{"compound": "amorphous In-Ga oxide (In:Ga = 2:1)", "system": "Ga atom (bonded to 4 O; 2.93 Å from the defect) at interstitial H (charge -1; as H on metal; nearest metals In at 1.9 Å, Ga at 2.4 Å, In at 2.6 Å, Ga at 2.9 Å and In at 3.0 Å)", "method": "LAK on r2SCAN geometries", "remark": "such values missed their lab check; a learned potential made the glass; usually not the lowest form at this charge", "⁷¹Ga quadrupole coupling C_Q (eQV_zz/h) [MHz]": 14.2}
{"compound": "WSi₂", "system": "(3 3 -2) face, C11b structure, unreconstructed, vicinal to (110), lowest-energy edge termination in PBEsol at midway chemical potentials, whose least coordinated atom is Si with 5 neighbours, with 1 more Si atom per period than the crystal and its terraces would have", "method": "r2SCAN+rVV10 on rescaled PBEsol geometries", "remark": "not checked against measurements", "surface energy (chemical potentials midway between the pure elements' limits) [J m⁻²]": 2.66}
{"compound": "the gas-phase dissociation RuMeCl → RuMe + Cl", "method": "r2SCAN-D4//ωB97X-D3(BJ)", "remark": "not checked against measurements; a ground state's spin is unsure", "bond dissociation energy at 0 K [eV]": 3.82}
{"compound": "a rearranged form of amorphous InGaZnO4 with OH, after replacing 6.9 OH per nm² by F", "system": "1.16 nm² cell", "method": "r2SCAN+rVV10", "remark": "from a provisional projection; one patch of a glass that a learned potential made", "average In-O back-bond ICOHP before surface modification (bonds that stay intact, surface In that receives 1 added F) [eV]": -3.97, "bond-averaged ICOHP for intact back bonds from surface In with 1 added F to neighboring O, after modification [eV]": -4.15}
{"compound": "HfZrO4", "space_group": "Pc", "system": "interstitial N, polar orthorhombic phase, Hf and Zr in alternate (001) planes, charge 0, spin 1/2, about C1 symmetry, nucleus: Zr with 7 O at 2.03 to 2.27 Å, 4.58 Å from the atom with the most spin", "method": "r2SCAN on HSE06 geometries", "quadrupole interaction constant eQV_zz/h for zirconium-91 [MHz]": 15.9, "net spin within the atom's Voronoi cell [electrons]": 0.003}
{"compound": "gas-phase reaction Mo(acac)3 + NH3 → Mo(NH2)(acac)2 + Hacac", "system": "acac: acetylacetonato", "method": "transition-state theory on PBE0-D3(BJ)", "remark": "not checked against measurements; the saddle lies below the separated products; the barrier from the reactants' complex may be much higher", "log10(k_obs/s⁻¹) under pseudo-first-order conditions, 100 Pa co-reactant, 200 °C": -10.9, "log10(k_obs/s⁻¹) under pseudo-first-order conditions, 100 Pa co-reactant, 300 °C": -8.5, "log10(k_obs/s⁻¹) under pseudo-first-order conditions, 100 Pa co-reactant, 400 °C": -6.7}
{"compound": "fourth transition state in the aqueous cleavage of the Si-N bond of Si(NH2)F2-N(SiH3)2 (a cluster model of silicon nitride) by water (helped by H3PO4)", "system": "3 further explicit waters, etchant at 1 mol/L, associative path; at this point: Si-O breaks and H transfer", "method": "B3LYP-D4/C-PCM", "r(Si–N_leaving) [Å]": 1.767, "abs(ν_imag) [cm⁻¹]": 80}
{"compound": "single Mo adatom on I-covered Cu(100) (θ_I = 0.25 ML)", "method": "r2SCAN+rVV10", "remark": "the added element's arrangement is assumed", "nearest-neighbour distance to Cu at the saddle point for the most facile hop [Å]": 2.49, "height h at the TS of the most favorable hop, above the top atom of the clean surface [Å]": 0.10, "Bader charge at the transition state for the most favourable hop [e]": 0.68, "adatom local spin magnetic moment, magnitude, by Hirshfeld analysis at the saddle of the minimum-barrier hop [Bohr magnetons]": 3.60}